DFT results

compound & case & theory & remark & result \\
\hline
oxygen at the coincidence-lattice interface between Ru(0001) and the Ta-terminated (0001) face of WC-type TaN & ground-state interstitial site, one solute per 1.01 nm² of interface, 16:13 surface-cell match, rotation angle 13.9°, TaN under 2.2% and 2.2% in-plane strain & r²SCAN & not checked against measurements; an idealized interface, with no sites tried inside the TaN & segregation energy from an interstitial site in bulk Ru (negative if bound) -3.89 eV \\
H at the hcp Ru (21-31) twin grain boundary & Γ = 1/0.93 atoms/nm² & r²SCAN & this method missed its lab check & segregation energy from an interstitial site in bulk Ru (negative if bound) (most stable site) -0.42 eV \\
O at the coincidence interface of Ru(0001) with Si-terminated 3C-SiC(111) & one solute atom per 0.76 nm², matched at 4:3 surface cells, rotated by 30°, SiC strained by 1.4% and 1.4% & GGA-PBEsol & not checked against measurements; an idealized interface, with no sites tried inside the SiC & segregation energy from an interstitial site in bulk Ru (negative if bound) (most stable site) -2.62 eV \\
interfacial H in the Ru(0001)/bcc-Ta(110) coincidence-lattice supercell & one solute per 0.76 nm² of interface, lattice-matched at 6:5 surface cells with a 19.5° twist, mismatch strain of 0.2% and -1.8% taken up by Ta & GGA-PBEsol & not checked against measurements; an idealized interface, with no sites tried inside the Ta & segregation energy from an interstitial site in bulk Ru (negative if bound) (most stable site) -0.52 eV \\
N at the coincidence interface of Ru(0001) with N-terminated TiN(111) & solute replacing the most open Ru atom, one per 1.01 nm², 16:13 surface-cell coincidence, 13.9° rotation, strain on TiN 0.3% and 0.3% & r²SCAN & not checked against measurements; an idealized interface, with no sites tried inside the TiN; the solute relaxes over 1 Å off that site & segregation energy from an interstitial site in bulk Ru (negative if bound) 1.42 eV \\
B at the Ru(0001)/O-terminated α-quartz SiO$_2$(0001) coincidence interface & interfacial solute density of one atom per 0.82 nm², 13:4 surface cells in coincidence at 13.9°, SiO$_2$ side strained by -0.9% and -0.9% & r²SCAN & not checked against measurements; an idealized interface, with no sites tried inside the SiO2 & segregation energy from an interstitial site in bulk Ru (negative if bound) (most stable site) -2.93 eV \\